Computed values

## potassium nickel vanadium fluoride K2NiVF6 [Fm-3m, no. 225]
r2SCAN+U results
maximum local magnetic moment: 2.28 Bohr magnetons
spontaneous magnetization: 0.43 T
energy gain of the FM state over the most stable alternative spin configuration: 6 meV per magnetic atom

## lithium neodymium zinc antimonide Li5Nd2Zn3Sb6 [R3m, no. 160]
r2SCAN results
E_f: -0.71 eV atom⁻¹

## cobalt uranium oxide CoUO4 [Imma, no. 74]
r2SCAN+U results
calculated bandgap energy: 1.78 eV

## intermetallic Ta4Co3Sn4 [P-43m, no. 215]
r2SCAN results
G: 80 GPa
Young modulus: 205 GPa

## TlSi2BTe6 [P1]
HSEsol results
cell volume per atom: 29.9 A^3/atom

## TiNiSi-type MnCoGe
r2SCAN results
volumetric mass density: 7.96 g/cm3
energy relative to competing phases: 21 meV per atom
atomization energy per atom: 4.17 eV atom⁻¹
N(E_F): 0.16 per eV per atom

## LaAcAg2As4 [Cm]
r2SCAN results
volumetric mass density: 7.72 g/cm3
energy relative to competing phases: 14 meV per atom
atomization energy per atom: 4.01 eV atom⁻¹
N(E_F): 0.13 per eV per atom

## barium calcium thallium antimonide Ba4CaTl2Sb [I4/mcm, no. 140]
r2SCAN+rVV10 results
cell volume per atom: 39.9 A^3/atom

## C1 O3 Pb1 [R3m, no. 160], gap: own, wavelength: 589, thickness: 500
r2SCAN+rVV10 with independent particles and r2SCAN+rVV10's gap, at long wavelengths results
independent-particle refractive index in the long-wavelength limit: 2.09
IPA birefringence Δn(0) in the static limit: 0.266
observed: C1 O3 Pb1 (cerussite, Pnma): refractive index = 2.08 (at 589 nm), size of the birefringence = 0.274 (single crystal, at 589 nm)

## CaAgVO4 [Imma]
r2SCAN+U results
E_f: -2.31 eV atom⁻¹

## sodium selenide Na2Se [I41/acd, no. 142]
r2SCAN+rVV10 results
net magnetic moment μ: 0.00 μ_B/atom

## LiCdGaF6 [P-31c]
r2SCAN results
net magnetic moment μ: 0.00 μ_B/atom

## TlGa2F7 [I4/mmm]
r2SCAN results
E_f: -2.53 eV atom⁻¹

## cesium potassium lead fluoride CsKPb2F6 [Fm-3m, no. 225]
PBE results
cell volume per atom: 23.2 A^3/atom

## B1 Os3 Si1 Ti1 [P-62m, no. 189]
r2SCAN results
net magnetic moment μ: 0.00 μ_B/atom

## yttrium magnesium hafnium sulfide Y2MgHfS6 [P21/c, no. 14]
r2SCAN results
K_0: 78 GPa